Simulation summary

r2SCAN+rVV10//rev-vdW-DF2 predicts that Sc(MeCp)3 adsorbed on Al/Sc-terminated Al3Sc(111) precovered with 6.9 H per nm² (2.03 nm² cell) (remark: the same calculation in rev-vdW-DF2 missed its lab check on clean surfaces; the surface itself rearranges; the search may have missed a lower arrangement of the layer) has an adsorption energy E_ads (negative = bound) of -1.12 eV and a ΔΔE_ads vs. clean surface (positive = weaker binding) of 0.52 eV.

DFT-LDA gives the NbOI2-type TiOI2 monolayer (relaxed from a polar start) (remark: not checked against measurements) a lattice constant along the metal-oxygen chain axis of 3.689 Å and a unit-cell length along the halogen-bridged direction of 7.640 Å.

r2SCAN meta-GGA predicts that Be on Al's site in wurtzite AlN in P63mc (charge -1, atom: Al with 4 N at 1.86 to 1.93 Å, 3.0 Å from the defect) has a ground-state partial charge on aluminum from Bader analysis of 2.40 e and a change in Al Bader charge relative to the perfect crystal of 0.00 e.

r2SCAN on HSE06 geometries predicts that Sb on Ge's site next to a vacancy of Ge in diamond-cubic Ge in Fd-3m (at the measured lattice, charge -2, spin 1/2, about Cs symmetry, nucleus: Ge with 4 Ge at 2.46 to 2.52 Å, 4.46 Å from the atom with the most spin, mean of 2 alike) (remark: probably depends on the cell's size; the isotropic part lacks core polarization) has an a_iso(⁷³Ge) of -5.52 MHz and a ⁷³Ge anisotropic hf coupling A_aniso (A∥ = A_iso + 2A_aniso) of -0.84 MHz.

r2SCAN meta-GGA predicts that diffusion of the O self-interstitial along the (-101) twin boundary in monoclinic HfO2 (charge -2) (remark: this method missed its lab check; no finite-size charge correction) has a migration energy along [-10-1] of 1.12 eV.

r2SCAN+rVV10 gives Si dangling-bond defect of the Si_2O≡Si type near the interface of HfSiO4 on Si(001) (0.7 Å into the Si from interface 1, the upper (001) face of Si against HfSiO4, total charge 0, reaction: Si• + H2O → Si-OH + H) (remark: one path at one site in one model; the released atom ends up bonded, not free; not checked against measurements) an energy of the final state with respect to the neutral dangling bond plus free H2O of -1.00 eV.

GGA-PBEsol gives Zr diffusion in the fcc Al matrix, away from grain boundaries (remark: the same calculation in r2SCAN missed its lab check) a sum of migration energy and any defect formation energy of 1.95 eV.

r2SCAN+rVV10 gives the etch step *In + *AsH2 + HF(g) → *In-F + AsH3(g) (HF turning AsH2 into AsH3, with its F going to In; once the site has reacted with 2 HF) on clean In0.5Ga0.5As(110) surface (1.46 nm² cell) (remark: the alloy is an ordered stand-in) a zero-point energy term in the adsorption energy of the pre-reaction complex of 0.05 eV and a ZPE contribution to the overall reaction energy (reactants and products both separated) of -0.04 eV.

DD-RSH-CAM gives a substitutional palladium impurity at the titanium site in anatase TiO2 (remark: less sure for a partly filled d or f shell; a charge may not be stable) a trap level E_t − E_v (2-/3-) of 3.88 eV and a trap depth E_c − E_t (2-/3-) of 0.78 eV.

RPBE predicts that bulk diffusion of Au in Rh (remark: the same calculation in r2SCAN missed its lab check) has a sum of migration energy and any defect formation energy of 3.19 eV.

LC-ωPBE + transition-state theory with a kT/h prefactor predicts that an N dangling bond (backed by two Si) near the interface of Si3N4 on the polar faces of GaN (3.3 Å into the amorphous Si3N4 from interface 1, the Ga face, (0001), of GaN against Si3N4, total charge 0, reaction: N• + H2 → N-H + H) (remark: one path at one site in one model; not checked against measurements) has an order of magnitude, log10(k/s⁻¹), of the forward rate with zero-point vibrational energy correction at 125 °C of 10.2, an order of magnitude, log10(k/s⁻¹), of the forward rate with zero-point vibrational energy correction at 400 °C of 11.5, a zero-point-corrected log10 of the reverse reaction rate in s⁻¹ at 125 °C of 1.0 and a zero-point-corrected log10 of the reverse reaction rate in s⁻¹ at 400 °C of 6.1.

PBEsol on r2SCAN+rVV10 geometries gives a (0001) slab in vacuum with 7 cation layers cleaved from bulk wurtzite GaN (space group P6_3mc) (2×2 cell, with 3 × (OH⁻ added on the positive face and H⁺ added on the negative face), doped with 1 Y for Ga per 35 Å² cell, dopants in the outermost cation layer at the polarization's negative face) (remark: not checked against measurements) a solution energy (taking up rock-salt YN and giving off wurtzite GaN) of 1.885 eV per Y.

r2SCAN+rVV10 predicts that the band of the bend of NH bonded to two Si (mixed with the rock of BH2 bonded to B and N; the 3rd highest in wavenumber of 3 such; one mode per cell) at the reacting site after the step N-H* + B2H6 → N-B2H5* + H2 on β-Si3N4(0001) with 6.0 NH2/nm² and 6.0 NH/nm² (1.5 nm² cell) (remark: not checked against measurements; the product may have lower forms) has a surface-normal component of the infrared intensity per cell of 6.4 km/mol.

TASK gives an O vacancy with added H near the interface of amorphous Al2O3 on amorphous SiO2 (1.2 Å into the amorphous Al2O3 from interface 2) (remark: one site in one model; the same calculation in HSE06 missed its lab check) a trap energy E_T − E_V for the +1/-1 transition, with respect to the a-Al2O3 valence band of 3.76 eV.

HSE06-D3(BJ)//r2SCAN+rVV10 with a ωB97M-V cluster correction predicts that the etch step (*Si)SiF3 → *SiF + SiF2(g) (SiF2 leaving; once the site has reacted with 2 HF) on H-terminated Si(110) (one H per surface Si atom) (1.25 nm² cell) (remark: not checked against measurements; may include the relief of strain in an etched pit) has a reaction energy with the products still on the surface, before desorption of 0.42 eV.

r2SCAN+rVV10 gives the reaction Y-O + NH3 → Y-NH2 + H-O of one molecule with one Y-O bond in amorphous Y2Si2O7 (at one 2.3 Å bond picked as typical, with the attacked Y bonded to 7 O, and the leaving O to 4 Y at angles of 98°, 105° and 125° to the bond, before the molecule comes) (remark: a learned potential made the glass) a net Bader charge of the yttrium atom under attack of 2.22 e and a Bader charge on the leaving O atom of -1.41 e.

optB86b-vdW predicts that ZrSSe over ZrSe2 (S, Zr and Se planes from the bottom up) at the AbC AbC/AbC BcA midpoint stacking (sites lettered from the bottom, anions in capitals, strained to a common lattice) (remark: not checked against measurements; sensitive to the choice of valence shells) has a ΔE_stack vs. AbC AbC of 29.43 meV per unit cell and an interlayer distance between facing atomic planes of 3.116 Å.

ωB97M-V//ωB97X-D3(BJ) gives WBr5 + SiH2Cl2 → WHBr4 + SiHBrCl2 (gas-phase ligand exchange) an Eckart tunneling correction factor for the highest transition state at 100 °C of 1, an Eckart tunneling correction factor for the highest transition state at 200 °C of 1, an Eckart tunneling correction factor for the highest transition state at 300 °C of 1 and an Eckart tunneling correction factor for the highest transition state at 400 °C of 1.

DD-PBE0 on r2SCAN geometries gives an interstitial Sc in organosilicate glass (SiCOH), CH3/Si = 1/3 (Fermi level at mid-gap) (remark: not checked against measurements; the glass is a bond-switching model; a higher charge may be more stable) a most stable charge state of 1 e.

rev-vdW-DF2 gives an ordered monolayer of C6H6O (R-OH → RO* + ½ H2, R = phenyl) on Ir(111) (clean surface) (4.49 molecules per nm², 2 per cell) (remark: not checked against measurements) a work function of the bare surface of 5.79 eV.

PBEsol on HSE06 geometries gives a complex of a substitutional silicon impurity at the hafnium site and a substitutional gallium impurity at the hafnium site in ordered Hf0.5Zr0.5O2 in Pc (polar orthorhombic phase, Hf and Zr in alternate (001) planes, charge 0, spin 1/2, about C1 symmetry, nucleus: Zr with 7 O at 2.01 to 2.39 Å, 2.39 Å from the atom with the most spin) (remark: a lower, rearranged state exists; the isotropic part is numerically unsure by about 3 MHz; the isotropic part lacks core polarization) an isotropic ⁹¹Zr HFCC of 2.86 MHz.

r2SCAN meta-GGA gives H_i at a pure-edge threading dislocation with b = 1/3⟨11-20⟩ in GaN in P6_3mc (Burgers vector 1/3⟨11-20⟩, line along [0001], glide plane (1-100), core structure: 8 ring, one defect per 10.4 Å of line) a shortest bond length of H at the dislocation core in the +1 charge state of 1.03 Å, a Löwdin charge on H at the dislocation core in charge state +1 of 0.30 e, a core-centre distance of the minimum-energy site, charge +1 of 1.8 Å and a Voronoi excess volume, before segregation, of its most favourable core site at charge +1 of 9.9 %.

G0W0@ωB97X-D3(BJ)//ωB97X-D3(BJ) predicts that gaseous Mo(NtBu)2Me (name: bis(tert-butylimido)(methyl)molybdenum) (remark: not checked against measurements) has a binding energy of occupied level 1 counted down from the HOMO, degenerate levels counted once of 7.1 eV, a binding energy of occupied level 2 counted down from the HOMO, degenerate levels counted once of 8.7 eV, a binding energy of occupied level 3 counted down from the HOMO, degenerate levels counted once of 8.7 eV, a binding energy of occupied level 4 counted down from the HOMO, degenerate levels counted once of 8.9 eV, a binding energy of occupied level 5 counted down from the HOMO, degenerate levels counted once of 9.7 eV and a binding energy of occupied level 6 counted down from the HOMO, degenerate levels counted once of 9.9 eV.

PBEsol on r2SCAN+rVV10 geometries gives a short-circuited metal-insulator-metal stack (metal: Pt(111), insulator: wurtzite Al0.67Sc0.33N(0001)) (8 cation planes thick, ordered alloy with zigzag chains of the rarer cation, fcc Pt strained to fit the film, abrupt single-domain model, with Ta in place of the metal of the electrode's first plane at its top interface, at the bottom electrode) (remark: the same calculation in r2SCAN+rVV10 missed its lab check; an electrode reconstructed; includes any change in the interface's bonding) a change in electron Schottky barrier height on polarization reversal (P away from minus toward the electrode) of -0.38 eV.

rev-vdW-DF2//r2SCAN+rVV10 predicts that the reaction F(g) → F(surface) on clean GaAs(110) surface after uptake of 4.4 F atoms/nm² (1.35 nm² cell) (remark: r2SCAN+rVV10 missed its lab check on metals; a rebuilt layer, which a real surface needn't reach) has a mean energy of reaction for building up this coverage from zero of -4.51 eV.

RPBE//rev-vdW-DF2 gives RuCl₄* → RuCl₃* + Cl* on Ru(0001) precovered with 11.8 H/nm² (slab cell with a surface area of 1.02 nm²) a reaction barrier measured from the adsorbed reactant of 0.10 eV, a transition-state energy referenced to the vapour-phase reactant of -1.53 eV and a change in transition-state energy from the clean surface, with both energies relative to the gas of 2.09 eV.

rev-vdW-DF2 gives the band of the O-H stretch of hydrogen-bonded OH bonded to Si (the 3rd highest in wavenumber of 3 such; one mode per cell) at the reacting site after the step O-H* + SiMe3(OEt) → O-SiMe2(OEt)* + CH4 on amorphous SiO2 with 4.1 OH per nm² (1.5 nm² cell) (remark: such values missed their lab check in r2SCAN+rVV10; one small patch, and a learned potential made the glass; the product may have lower forms) a vibrational frequency in the harmonic approximation of 3047 cm-1.

r2SCAN+rVV10 gives a 6-atom Zn cluster on TiN(111) capped by 1 ML NH occupying the N sites of the following layer (lowest form found, unreacted with the surface) (remark: this method missed its lab check; an idealized termination) an E_b/n relative to isolated adatoms (positive = attractive) of 0.42 eV, an E_(N−1) + E_1 − E_N (adsorbed clusters and isolated adatom) of 0.37 eV, a per-atom energy with the bulk metal as zero of 1.05 eV and a per-atom atomization energy of the supported cluster, to free atoms and the bare surface of 0.63 eV.

HSE06 (partly with r2SCAN force constants) + T-matrix predicts that an interstitial chlorine atom in 4H-SiC in P6_3mc (4H polytype, charge +1) (remark: not checked against measurements; the defect's scattering is probably a little low; a charged defect's resonance can depend on the cell's size) has a lowest-lying phonon scattering resonance frequency, phase-shift derived, sharp or broad of 4.8 THz.

r2SCAN meta-GGA gives an extra W atom in hydrogenated amorphous silicon carbonitride (SiCN:H) with 39% H (charge +2, Fermi level at mid-gap, mean over cells' lowest sites) (remark: not checked against measurements; the glass is a bond-switching model; the glass settled further in some cells) a solution energy referenced to bulk W of 6.02 eV and a solution energy relative to a free tungsten atom of -1.90 eV.

PBEsol on r2SCAN geometries gives a substitutional hafnium impurity at the vanadium site in V2AlC in P6_3/mmc (remark: not checked against measurements) a solution energy of Hf relative to bulk Hf and bulk V of 0.37 eV.

r2SCAN meta-GGA predicts that In_Hf substitutional defect in amorphous Hf41Si11N48 (mean over sites) (remark: not checked against measurements; a learned potential made the glass; other atoms move most in some hops; some hops end in hardly any well; some hops differ from the host atom's; sites were chosen for an easy hop of the host's atom) has an excess activation energy of vacancy-mediated hopping over Hf's own (hop barrier difference less vacancy binding) of -1.36 eV.